First-principles data

o-HfO2 (Pca21), C substituting for O, charge +3, spin 1/2, on the O site with 4 Hf at a mean 2.18 Å, about C1 symmetry, nucleus: Hf with 6 O at 2.02 to 2.32 Å and 1 C at 2.25 Å, 2.25 Å from the atom with the most spin / PBEsol on HSE06 geometries (remark: the electron may be partly the host's own) / net spin on the atom (in its Voronoi cell): 0.075 electrons
diamond cubic Si, complex formed by a H interstitial and an Au substitutional, charge -1, spin 1/2, about C1 symmetry, nucleus: Si with 3 Si at 2.31 to 2.36 Å, 1 Au at 2.43 Å and 1 H at 2.55 Å, 3.91 Å from the atom with the most spin / DD-PBE0 on HSE06 geometries / net spin on the atom (in its Voronoi cell): 0.145 electrons
4H-SiC, complex formed by a C vacancy and a Si-on-C antisite defect, 4H polytype, charge -1, spin 1/2, on the quasi-cubic site of C and the quasi-cubic site of C, about C1 symmetry, nucleus: Si with 4 C at 1.89 to 1.90 Å, 6.07 Å from the atom with the most spin / DD-PBE0 on HSE06 geometries / net spin on the atom (in its Voronoi cell): 0.021 electrons